DFT results

When cubic NbTiSrBaO6 in F-43m, no. 216 is calculated with SevenNet-0 (machine-learned potential), the aggregate compressional wave velocity VP is 6.791 km s⁻¹, the transverse acoustic velocity vT in polycrystalline form is 3.737 km s⁻¹ and the Debye characteristic temperature from elastic data is 522.5 K.
When cubic PbSrO3 in Pm-3m, no. 221 is calculated with AM05, the lowest Γ-point phonon frequency excluding acoustic modes (imaginary reported as negative) is -120.8 cm⁻¹.
We ran RPBE on rhombohedral InY3N4 in R-3m, no. 166 ((0001) in-plane biaxial strain of +2.4%) and found that its calculated smallest direct gap is 1.650 eV.
When rhombohedral NbTaCN in R3m, no. 160 is calculated with PBEsol, the V/N is 10.8 Å³ per atom.